* reaction Cu(acac)2* → Cu(CH3C(O)CHC(CH2)O)(acac)* + H* on Al-terminated θ-CuAl2(001) precovered with 15.9 Al per nm², 1.83 nm² cell, acac: acetylacetonate: rev-vdW-DF2 breaking C-H bond distance at the TS 1.66 Å, imaginary frequency of the transition state (magnitude, rigid slab) 1096 cm⁻¹, q_ads(TS), net Bader charge -3.44 e, ZPE correction to Ea,fwd -0.19 eV
* the reaction CH2C(C)C(C)CHO* + O* → CH2C(C)C(C)CO* + OH* on Ru(0001): rev-vdW-DF2 breaking C-H bond distance at the TS 1.52 Å, H-O bond length in the transition state (forming bond) 1.14 Å, imaginary frequency of the transition state (magnitude, rigid slab) 1037 cm⁻¹, q_ads(TS), net Bader charge -2.07 e, ZPE correction to Ea,fwd -0.16 eV
* reaction Mo(CH2CHCH2)Cp(CO)2* + O* → Mo(CH2CHCH)Cp(CO)2* + OH* on Mo(110): rev-vdW-DF2 breaking C-H bond distance at the TS 1.45 Å, H-O bond length in the transition state (forming bond) 1.28 Å, imaginary frequency of the transition state (magnitude, rigid slab) 1443 cm⁻¹, q_ads(TS), net Bader charge -3.50 e, ZPE correction to Ea,fwd -0.11 eV
* splitting of chemisorbed CH₄ into adsorbed CH₃ and a hydrogen adatom on Al-terminated Al₃Ta(110): rev-vdW-DF2 breaking C-H bond distance at the TS 1.61 Å, imaginary frequency of the transition state (magnitude, rigid slab) 1238 cm⁻¹, q_ads(TS), net Bader charge -0.97 e, ZPE correction to Ea,fwd -0.16 eV
* loss of one H atom from adsorbed OCHNCHO to the Cu(111) surface, leaving OCHNCO* and H*: rev-vdW-DF2 breaking C-H bond distance at the TS 1.70 Å, imaginary frequency of the transition state (magnitude, rigid slab) 656 cm⁻¹, q_ads(TS), net Bader charge -0.78 e, ZPE correction to Ea,fwd -0.21 eV
* surface reaction CH₃N_ads → CH₂N_ads + H_ads on CoAl(110), Al/Co termination: rev-vdW-DF2 breaking C-H bond distance at the TS 1.49 Å, imaginary frequency of the transition state (magnitude, rigid slab) 688 cm⁻¹, q_ads(TS), net Bader charge -1.05 e, ZPE correction to Ea,fwd -0.13 eV
* reaction Rh(acac)(CO)2* → Rh(CH3C(O)CHC(CH2)O)(CO)2* + H* on Rh(111) precovered with 5.7 NH per nm², 1.57 nm² cell, acac: acetylacetonate: rev-vdW-DF2 (remark: the barrier may be too high, as the path starts above the reactants' lowest state) breaking C-H bond distance at the TS 1.41 Å, imaginary frequency of the transition state (magnitude, rigid slab) 714 cm⁻¹, q_ads(TS), net Bader charge -0.65 e, ZPE correction to Ea,fwd -0.17 eV
* reaction C6H6* → cyclo[CCHCHCHCHCH]* + H* on N/Ti-terminated TiN(100): rev-vdW-DF2 breaking C-H bond distance at the TS 1.54 Å, imaginary frequency of the transition state (magnitude, rigid slab) 1004 cm⁻¹, q_ads(TS), net Bader charge -0.19 e, ZPE correction to Ea,fwd -0.15 eV
* the reaction Co(Me-amd)2* → Co(CH3NC(CH2)NCH3)(Me-amd)* + H* on Si-terminated CoSi2(111), Me-amd: N,N'-dimethylacetamidinate: rev-vdW-DF2 breaking C-H bond distance at the TS 1.46 Å, imaginary frequency of the transition state (magnitude, rigid slab) 1105 cm⁻¹, q_ads(TS), net Bader charge -1.76 e, ZPE correction to Ea,fwd -0.19 eV
* decomposition step of surface-bound cyclic CCHCH(O)CHCH to cyclic CCCH(O)CHCH plus adsorbed H on Ir(211): rev-vdW-DF2 breaking C-H bond distance at the TS 1.45 Å, imaginary frequency of the transition state (magnitude, rigid slab) 668 cm⁻¹, q_ads(TS), net Bader charge -0.83 e, ZPE correction to Ea,fwd -0.16 eV
* surface reaction CHCHCC* → CCHCC* + H* on the Si-terminated PtSi(011) surface (axes b < a < c): rev-vdW-DF2 breaking C-H bond distance at the TS 1.48 Å, imaginary frequency of the transition state (magnitude, rigid slab) 1166 cm⁻¹, q_ads(TS), net Bader charge -1.76 e, ZPE correction to Ea,fwd -0.18 eV
* the reaction CH3NC(CH3)NCH* → CH3NC(CH3)NC* + H* on Ni(111): rev-vdW-DF2 breaking C-H bond distance at the TS 1.45 Å, imaginary frequency of the transition state (magnitude, rigid slab) 447 cm⁻¹, q_ads(TS), net Bader charge -0.50 e, ZPE correction to Ea,fwd -0.15 eV
* reaction Ni(CH2CHCH2)(Cp)* → Ni(CH2CHCH)(Cp)* + H* on Ni-terminated δ-Ni2Si(100) (axes b < a < c): rev-vdW-DF2 breaking C-H bond distance at the TS 1.66 Å, imaginary frequency of the transition state (magnitude, rigid slab) 490 cm⁻¹, q_ads(TS), net Bader charge -0.74 e, ZPE correction to Ea,fwd -0.18 eV
* surface reaction cyclo[CH₂CH₂CHCHCH](ads) → CpH(ads) + H(ads) on Ni/Si-terminated NiSi(111): rev-vdW-DF2 breaking C-H bond distance at the TS 1.81 Å, imaginary frequency of the transition state (magnitude, rigid slab) 806 cm⁻¹, q_ads(TS), net Bader charge -1.88 e, ZPE correction to Ea,fwd -0.17 eV
* the reaction CHOH* → COH* + H* on Al-terminated γ-TiAl(110): rev-vdW-DF2 breaking C-H bond distance at the TS 1.54 Å, imaginary frequency of the transition state (magnitude, rigid slab) 935 cm⁻¹, q_ads(TS), net Bader charge -2.12 e, ZPE correction to Ea,fwd -0.12 eV
* reaction Ni(CH2CHCH2)(Cp)* → Ni(cyclo[CCHCHCHCH])(CH2CHCH2)* + H* on Al/Ni-terminated NiAl(110) precovered with 3.2 I per nm², 0.94 nm² cell: rev-vdW-DF2 breaking C-H bond distance at the TS 1.59 Å, imaginary frequency of the transition state (magnitude, rigid slab) 953 cm⁻¹, q_ads(TS), net Bader charge -0.33 e, ZPE correction to Ea,fwd -0.18 eV
* the reaction CH2CO* + O* → CHCO* + OH* on Co(0001): rev-vdW-DF2 breaking C-H bond distance at the TS 1.47 Å, H-O bond length in the transition state (forming bond) 1.25 Å, imaginary frequency of the transition state (magnitude, rigid slab) 1510 cm⁻¹, q_ads(TS), net Bader charge -1.50 e, ZPE correction to Ea,fwd -0.15 eV
* surface reaction CHCCHC_ads → CCHCC_ads + H_ads on IrAl(110), Al/Ir termination: rev-vdW-DF2 (remark: a much lower path may exist) breaking C-H bond distance at the TS 1.43 Å, imaginary frequency of the transition state (magnitude, rigid slab) 675 cm⁻¹, q_ads(TS), net Bader charge -1.05 e, ZPE correction to Ea,fwd -0.17 eV
* reaction cyclo[CH2CH2CH2CHCH2CH2CHCH]* → cod* + H* on Si-terminated IrSi(011) (axes b < a < c), cod: 1,5-cyclooctadiene: rev-vdW-DF2 breaking C-H bond distance at the TS 1.81 Å, imaginary frequency of the transition state (magnitude, rigid slab) 142 cm⁻¹, q_ads(TS), net Bader charge -0.91 e, ZPE correction to Ea,fwd -0.12 eV
* the reaction cyclo[CCHCHCHCHCH]* → cyclo[CCCHCHCHCH]* + H* on Si-terminated C54-TiSi2(111): rev-vdW-DF2 breaking C-H bond distance at the TS 1.56 Å, imaginary frequency of the transition state (magnitude, rigid slab) 896 cm⁻¹, q_ads(TS), net Bader charge -1.30 e, ZPE correction to Ea,fwd -0.18 eV
* CHNH(ads) → CNH(ads) + H(ads) on hexagonal MoSi₂(101̄1) (Si termination): rev-vdW-DF2 breaking C-H bond distance at the TS 1.60 Å, imaginary frequency of the transition state (magnitude, rigid slab) 985 cm⁻¹, q_ads(TS), net Bader charge -1.53 e, ZPE correction to Ea,fwd -0.16 eV
* reaction C₂H₄* + O* → CH₂CH* + OH* on the Pt(111) surface: rev-vdW-DF2 breaking C-H bond distance at the TS 1.37 Å, H-O bond length in the transition state (forming bond) 1.23 Å, imaginary frequency of the transition state (magnitude, rigid slab) 1401 cm⁻¹, q_ads(TS), net Bader charge -0.49 e, ZPE correction to Ea,fwd -0.18 eV
* the reaction CH3CHCH* → CH2CHCH* + H* on Hf/N-terminated HfN(100): rev-vdW-DF2 breaking C-H bond distance at the TS 1.65 Å, imaginary frequency of the transition state (magnitude, rigid slab) 800 cm⁻¹, q_ads(TS), net Bader charge -1.30 e, ZPE correction to Ea,fwd -0.15 eV
* bond cleavage in CH₃* yielding CH₂* and H* on the Mo/N-terminated (001) facet of β-phase Mo₂N: rev-vdW-DF2 breaking C-H bond distance at the TS 1.70 Å, imaginary frequency of the transition state (magnitude, rigid slab) 789 cm⁻¹, q_ads(TS), net Bader charge -0.73 e, ZPE correction to Ea,fwd -0.15 eV